LAK with a full core hole on r2SCAN geometries predicts that an O atom (neighbours Zn at 1.87 Å (which has 3 O), Zn at 2.02 Å (4 O), Zn at 2.08 Å (4 O), In at 2.26 Å (5 O); 1.49 Å from the defect) at an O vacancy (charge +2; the missing O was bonded to 1 In and 3 Zn; nearest metals Zn at 2.1 Å, Zn at 2.1 Å, In at 2.5 Å, Zn at 2.8 Å and In at 3.3 Å) in amorphous In-Zn oxide (In:Zn = 1:3) (remark: such values missed their lab check; a learned potential made the glass) has an O K-edge onset energy relative to that of the same atom in the defect-free cell of 0.32 eV and an O K-edge XAS centroid shift vs. the same atom in the defect-free structure of 0.16 eV. LAK on r2SCAN geometries gives a Ga atom (bonded to 4 O; 3.50 Å from the defect) at an O vacancy (charge +2; the missing O was bonded to 1 Ga and 2 Zn; nearest metals Zn at 2.2 Å, Ga at 2.7 Å, Zn at 2.8 Å, Zn at 3.0 Å and Ga at 3.5 Å) in amorphous InGaZnO4 (cooled at 3 K/ps) (remark: such values missed their lab check; a learned potential made the glass; includes a lasting rearrangement of the glass) a nuclear quadrupole coupling constant C_Q of ⁷¹Ga of 18.1 MHz. PBEsol on rescaled r2SCAN geometries predicts that Br at a vacancy trap site in W (tungsten) (space group Pm-3n) (most stable of the inequivalent W sites, vacancies equilibrated, in 1 bar of Br$_{2}$, assuming no compound precipitates) (remark: not checked against measurements) has a base-10 logarithm of the solid solubility of bromine at 100 °C in atoms per matrix atom of -63.6, a base-10 logarithm of the solid solubility of bromine at 400 °C in atoms per matrix atom of -37.1 and a base-10 logarithm of the solid solubility of bromine at 800 °C in atoms per matrix atom of -24.8. optB88-vdW//rev-vdW-DF2 gives the formation of Mo(NH$_{2}$)(PF$_{3}$)$_{4}$* and H* from Mo(NH$_{3}$)(PF$_{3}$)$_{4}$* on the Mo/N-terminated β-Mo$_{2}$N(001) slab (remark: the same calculation in rev-vdW-DF2 missed its lab check) an activation energy (E$_{a}$) relative to the adsorbed reactant state of 0.72 eV. PBE0-D3(BJ)/SMD//B3LYP-D4 predicts that the cleavage of the Si–Ge bond by aqueous F⁻ in the Si(GeH$_{3}$)(OH)$_{2}$-GeH$_{3}$ cluster model of SiGe (6 extra explicit H2O, [etchant] = 1 M, associative pathway) (remark: this method missed its lab check) has a ΔG(separated reactants → reactant complex) at 25 °C of -1.9 kJ/mol, a first transition-state free energy referenced to the reactants at infinite separation (silicon–fluorine bond formation, 25 °C) of 35.7 kJ/mol, a free-energy difference at 25 °C (first intermediate, an adduct, minus separated reactants) of 19.1 kJ/mol, a ΔG of TS2 vs. separated reactants (Si–Ge cleavage, 25 °C) of 28.7 kJ/mol, a ΔG(IM2) relative to isolated reactants (bond cleaved, new group on central atom, T = 25 °C) of 2.8 kJ/mol and a Gibbs free energy of TS3 (H transfer) relative to the separated reactants at 25 °C of 8.8 kJ/mol. r2SCAN+rVV10 predicts that the band of the Si-N stretch of NH2 bonded to Si (mixed with the rock of CH3 bonded to Si; one mode per cell) at the reacting site after the step N-H* + SiMe3Cl → N-SiMe3* + HCl on β-Si$_{3}$N$_{4}$(0001) functionalized with NH$_{2}$ at 6.0/nm² and NH at 6.0/nm² (1.5 nm² supercell) (remark: such values missed their lab check in r2SCAN+rVV10; the product may have lower forms) has a ν̃_harm of 852 cm^-1. r2SCAN+rVV10 gives initially bare (110)-oriented InP after a surface uptake of 8.2 × 10¹⁴ HCl/cm² (surface unit cell of 1.47 nm²) (remark: a rebuilt layer, which a real surface needn't reach) a back-bond scission count per cell of 11. PBEsol ΔSCF on r2SCAN+rVV10 geometries gives a Cl atom (bonded to B; one of 2 alike) of intact adsorbed BCl3 on fluorinated (001)-oriented m-HfO$_{2}$ slab with 7.6 bridge-bonded F atoms per nm² (areal coverage of 0.95 per square nanometer) (remark: its lab check passed, but had no case like this; one of several forms of this termination; the surface is metastable, as it has a lower form; partly dissociated, with a bond stretched by over 18%) a Cl 2p3/2 binding energy (referenced to the vacuum level of the adsorbate-free surface, calibrated to one measured line) of 204.31 eV. LC-ωPBE-D3(BJ)/SMD//B3LYP-D4 with no outer waters predicts that the aqueous conversion of [Ir(C2H7NO)(H2O)4]³⁺ (octahedral, singlet, ligand bound by 1 alcohol OH and 1 amine N, protonated at coordinated alcohol O) to [Ir(C2H7NO)(H2O)5]³⁺ (octahedral, singlet, ligand bound by 1 amine N, protonated at alcohol O) (balanced by liquid water; ligand, in any protonation state: ethanolamine) (remark: not checked against measurements) has a standard Gibbs free energy change at 25 °C of 20.0 kJ/mol. G0W0@ωB97X-D3(BJ)//ωB97X-D3(BJ) predicts that gaseous SiH(NEt2) (name: (diethylamido)hydridosilicon) has a binding energy of the occupied level numbered 13 from the HOMO, degenerate sets counted once of 19.6 eV. r2SCAN gives MoSi2 (space group P6222) (C40 structure, in shear on (0001) along [-12-10], other stresses relaxed) (remark: treated as a metal, though r2SCAN gives it a small gap) a stored elastic energy under 19.8% shear deformation of 238.0 meV atom⁻¹, a stored elastic energy under 20.6% shear deformation of 254.8 meV atom⁻¹, a stored elastic energy under 21% shear deformation of 264.4 meV atom⁻¹, a stored elastic energy under 21.4% shear deformation of 274.3 meV atom⁻¹, a stored elastic energy under 21.9% shear deformation of 280.4 meV atom⁻¹ and a stored elastic energy under 22.8% shear deformation of 291.2 meV atom⁻¹. r2SCAN ΔSCF on HSE06 geometries predicts that a Si atom (bonded to 4 Si at 2.34 to 2.37 Å; 2.6 Å from the defect's centre; 7.5 Å into the Si from the other interface) at interstitial H (charge -1; 7.9 Å into the Si from the interface) in a stack of Si$_{4}$O$_{5}$N$_{2}$ on (001) silicon (remark: atoms' shifts narrowly missed their lab check; one small model of the interface; the frozen core made Si's shifts 12% too large in test molecules) has a Si 2p binding energy minus its mean over interior atoms of the silicon without the defect of -0.56 eV. PBEsol on HSE06 geometries gives a vacancy on the O sublattice neighboring Al substituting for Si in hafnon (hafnium orthosilicate) (charge 0, spin 1/2, about Cs symmetry, nucleus: Hf with 8 O at 2.11 to 2.28 Å, 3.63 Å from the atom with the most spin) (remark: the isotropic part lacks core polarization) a Hf-177 isotropic HFCC of 25.6 MHz and a dipolar ¹⁷⁷Hf hyperfine coupling constant T (A∥ = a$_{iso}$ + 2T) of 1.57 MHz. r2SCAN gives I trapped at a vacancy of Rh in RhAl (space group Pm-3m) (I next to 8 Al and 6 Rh) a lowest of the three local vibrational mode energies of I (host atoms fixed) of 17 meV, an I LVM energy (middle of 3 modes, fixed host) of 17 meV and a highest vibrational mode energy ħω of I (host atoms fixed) of 17 meV. HSE06 on r2SCAN geometries predicts that an In atom (bonded to 6 O; 3.15 Å from the defect) (the higher in coupling of 2 such) at interstitial H (charge -1; as a hydroxyl; nearest metals Zn at 2.5 Å, In at 2.7 Å, Zn at 2.7 Å, Zn at 2.8 Å and In at 3.1 Å) in a-InGaZnO (In:Ga:Zn = 2:1:3) (remark: such values missed their lab check, which had only other elements; a learned potential made the glass; metals trap two of the electrons, and in HSE06 such forms are almost never as stable as charge +1; includes a lasting rearrangement of the glass) has a ¹¹⁵In nuclear quadrupole coupling constant (C_Q) of 157 MHz. r2SCAN gives the polar Pca2₁ phase of HfO$_{2}$ with 6.25 cat.% Gd and compensating vacancies on 1.56% of O sites (polar-phase (111) in-plane lattice, ε$_{∥}$ = -2%, this phase in its lowest-energy epitaxial orientation, single quasirandom Hf$_{30}$Gd$_{2}$O$_{63}$ supercell) (remark: not checked against measurements) a film energy relative to the polar orthorhombic phase (Pca2_1) film of -0.6 meV per formula unit.